crystal & space group & case & theory & remark & result \\
\hline
Y4Ga3Al & Pmm2 & neutral Xe interstitial, 32-atom cell & DFT (r2SCAN) & - & DOS within ~0.4 eV of E$_{F}$ 0.635 states/eV per atom \\
yttrium palladium germanide (Y$_{4}$Pd$_{3}$Ge) & Pmm2 & - & DFT (r2SCAN) & - & DOS within ~0.4 eV of E$_{F}$ 0.648 states/eV per atom \\
iridium palladium arsenide (IrPd$_{3}$As$_{8}$) & R$\bar{3}$ & Sb at the As position (Sb$_{As}$) (next to 1 As and 3 Pd), substituted fraction x = 1/16 & r2SCAN+rVV10+SOC & - & DOS within ~0.4 eV of E$_{F}$ 0.315 states/eV per atom \\
zirconium vanadium selenide (Zr$_{2}$VSe$_{6}$) & - & Sb at the Se position (Sb$_{Se}$) in a sheet, substituted fraction x = 1/24 & DFT (r2SCAN) & - & DOS within ~0.4 eV of E$_{F}$ 0.314 states/eV per atom; spin polarisation of the electronic states near the Fermi level 73.84 %; net μ$_{spin}$ per cell 7 μB; highest spin moment of any atom 1.697 μB \\
CoTeI & Pmmn & - & rVV10 & - & DOS within ~0.4 eV of E$_{F}$ 0.770 states/eV per atom \\
Ta-W-Mo compound TaW$_{8}$Mo$_{3}$ & C2/m & neutral Ta antisite on the Mo site (Ta$_{Mo}$) (next to 2 Mo and 6 W), 36-atom host supercell & GAM & - & DOS within ~0.4 eV of E$_{F}$ 0.408 states/eV per atom \\
Pt-Au-Bi compound PtAuBi$_{6}$ & C2/m & neutral vacancy on the Pt sublattice (V$_{Pt}$), 32-atom host supercell & hybrid DFT (HSE06) & - & DOS within ~0.4 eV of E$_{F}$ 0.409 states/eV per atom \\
barium zirconium oxide (Ba$_{2}$Zr$_{6}$O$_{13}$) & C2/m & neutral Ba antisite on the Zr site (Ba$_{Zr}$) (site 2 of 3), 42-atom host supercell & r2SCAN+rVV10 & - & DOS within ~0.4 eV of E$_{F}$ 0.136 states/eV per atom \\
Ti-Au-Sn compound TiAu$_{2}$Sn & P4/mmm & neutral vacancy on the Ti sublattice (V$_{Ti}$), 32-atom host supercell & SOGGA11 & - & DOS within ~0.4 eV of E$_{F}$ 0.682 states/eV per atom \\
nickel silicide (NiSi$_{2}$) & Fm$\bar{3}$m & - & M11-L & - & DOS within ~0.4 eV of E$_{F}$ 0.283 states/eV per atom \\
ordered Sn$_{0.5}$Si$_{2.5}$C & Pmm2 & - & SCAN & - & DOS within ~0.4 eV of E$_{F}$ 0.257 states/eV per atom \\
Mn-Au-Cu compound MnAu$_{3}$Cu$_{4}$ & Pmma & Zn at the Mn position (Zn$_{Mn}$), substituted fraction x = 1/4 & r2SCAN+rVV10 & - & DOS within ~0.4 eV of E$_{F}$ 0.319 states/eV per atom; spin polarisation of the electronic states near the Fermi level -10.64 %; net μ$_{spin}$ per cell 12.9 μB; highest spin moment of any atom 4.218 μB \\
rock-salt ScSe & Fm-3m & In substituting for Sc, 1 in 16 & hybrid DFT (HSE06) & - & DOS within ~0.4 eV of E$_{F}$ 0.425 states/eV per atom \\
ordered ScP$_{0.5}$As$_{0.5}$ & P6$_{3}$/mmc & neutral vacancy on the Sc sublattice (V$_{Sc}$), 32-atom host supercell & DFT-LDA & - & DOS within ~0.4 eV of E$_{F}$ 0.322 states/eV per atom \\
Ge5Si2C9 & Pm & Li substituting for Si (next to 1 C), 12.5% Li & GFN1-xTB (tight binding) & doubtful: it relaxed to a cell whose proportions differ from the given one's by over 8% & DOS within ~0.4 eV of E$_{F}$ 0.199 states/eV per atom \\
Co8Ge5Si3 & R3 & Pd substituting for Co (site 4 of 4), 1 in 16 & hybrid DFT (HSE06) & - & DOS within ~0.4 eV of E$_{F}$ 0.173 states/eV per atom \\
SrZn2InGa & I4mm & - & DFT (PBEsol) & - & DOS within ~0.4 eV of E$_{F}$ 0.361 states/eV per atom \\
V-Zn-Pt compound VZnPt$_{7}$ & Imm2 & - & vdW-DF2 & - & DOS within ~0.4 eV of E$_{F}$ 0.787 states/eV per atom \\
RuNiCu9Al & P3m1 & - & hybrid DFT (HSE06) & - & DOS within ~0.4 eV of E$_{F}$ 0.358 states/eV per atom \\
CoCu5Al4 & C2/m & - & BEEF-vdW & - & DOS within ~0.4 eV of E$_{F}$ 0.497 states/eV per atom; spin polarisation of the electronic states near the Fermi level -31.88 %; highest spin moment of any atom 1.019 μB \\
niobium molybdenum nitride (NbMo$_{3}$N$_{4}$) & P3m1 & W at the Nb position (W$_{Nb}$) (site 1 of 2), 25% W-doped & OFR2 & - & DOS within ~0.4 eV of E$_{F}$ 0.373 states/eV per atom \\
Ta-W-Ru compound TaWRu$_{6}$ & P4/mmm & neutral vacancy on the Ta sublattice (V$_{Ta}$), 32-atom host supercell & SG4 & - & DOS within ~0.4 eV of E$_{F}$ 1.146 states/eV per atom \\
La-Pd-Cu compound La$_{2}$Pd$_{2}$Cu & Immm & neutral vacancy on the Cu sublattice (V$_{Cu}$), 40-atom host supercell & r2SCAN+SOC & - & DOS within ~0.4 eV of E$_{F}$ 0.732 states/eV per atom \\
Pt$_{3}$SeS$_{3}$Te$_{2}$ & P3m1 & neutral Li in an interstitial position (Li$_{i}$), 36-atom host supercell & r2SCAN+D3(BJ) & - & DOS within ~0.4 eV of E$_{F}$ 0.300 states/eV per atom \\